## NbVO4 in Pmc2_1
SevenNet-l3i5 (machine-learned potential) results
remark: doubtful: the cell and its end members may not have kept one structure
enthalpy of mixing ΔH_mix from the Pnma end members VO2 and NbO2: -157.6 meV atom⁻¹

## Nb3VO8 in Pm
r2SCAN meta-GGA results
remark: doubtful: the cell and its end members may not have kept one structure
enthalpy of mixing ΔH_mix from the Pnma end members VO2 and NbO2: -77.95 meV atom⁻¹

## NbV3O8 in Pm
r2SCAN meta-GGA results
remark: doubtful: the cell and its end members may not have kept one structure
enthalpy of mixing ΔH_mix from the Pnma end members VO2 and NbO2: -64.12 meV atom⁻¹